Formula  Symmetry  System  Theory  Remark  Result
(110)-oriented TiHfSi4 surface  F222  8.4 Å film  LDA  -  work function 4.33 eV
CrGaInScO6  R3  -  PBEsol  -  magnetic moment 0.30 μB/atom
Br2ICl  C2/m  -  r2SCAN+D3(BJ)  -  electron effective mass 1.52 m_e
TiNb3Mo4  Pmmm  -  r2SCAN  -  lattice constant a 3.210 Å; lattice constant b 4.541 Å; lattice constant c 9.028 Å
Mg4ZnIn5  P4/mmm  (110) surface, 6.7 Å film  r2SCAN+SOC  doubtful: it includes the strain energy of another functional's geometry  surface energy 0.63 J/m2
Au5Pd5Sc2  C2/m  -  WC  -  density of states within about 0.4 eV of the Fermi level 0.321 states/eV per atom
(10-10)-oriented CoScGe surface  P-62m  16.5 Å film  HSE12s  -  work function 3.46 eV
(110)-oriented RhNb3 surface  Fm-3m  4.5 Å film  HSE06  doubtful: it includes the strain energy of another functional's geometry  surface energy 2.31 J/m2